First-principles data

According to DFT-LDA, ZrTiSiGe in Pmm2, orthorhombic has a formation energy of -0.6 eV atom⁻¹.
At the vdW-DF-C09 level, FeCo2Ni in P4/mmm (remark: doubtful: it includes the strain energy of another functional's geometry) shows a formation energy of 0.0 eV atom⁻¹.
According to optB88-vdW, Pb4S2SeTe in P2/m has a formation energy of -0.6 eV atom⁻¹.
According to DFT (PBEsol), Hg4SSeTe2 in Cm, monoclinic has a formation energy of -0.1 eV atom⁻¹.
At the DFT (PBE) level, ordered AlP0.8As0.2 in I-4m2, tetragonal shows a formation energy of -0.6 eV atom⁻¹.
At the PET-MAD-S 1.6 (machine-learned potential) level, ScZn4 in I4/mmm shows a formation energy of -0.3 eV atom⁻¹.
According to vdW-DF-cx, the tin zinc oxide Sn3Zn2O5 in R-3m, rhombohedral has a formation energy of -1.1 eV atom⁻¹.
At the PET-MAD-S 1.6 (machine-learned potential) level, Ta4Ge3C in P-43m, cubic shows a formation energy of 0.6 eV atom⁻¹.
At the DFT (PBE) level, the Ru-Ti compound Ru3Ti in Immm, orthorhombic shows a formation energy of -0.1 eV atom⁻¹.
According to r2SCAN meta-GGA, the zirconium aluminum indium nitride Zr4AlInN2 in P-6m2, hexagonal has a formation energy of -1.2 eV atom⁻¹.
According to DFT-LDA, GaAl2P2As in Imm2, orthorhombic has a formation energy of -0.5 eV atom⁻¹.
At the PBE+U level, SrB2CrO6 in P-1 shows a formation energy of -2.8 eV atom⁻¹.
At the DFT (PBEsol) level, WSiC2 in P3m1, trigonal shows a formation energy of 0.2 eV atom⁻¹.
According to DFT (PBEsol), InB2N2P in P3m1 has a formation energy of 0.0 eV atom⁻¹.
According to DFT (PBE), Ga2AlSbAs2 in P3m1, trigonal has a formation energy of -0.3 eV atom⁻¹.
At the DFT (PBE) level, the hafnium tungsten silicide HfWSi2 in P4/mmm, tetragonal shows a formation energy of -0.2 eV atom⁻¹.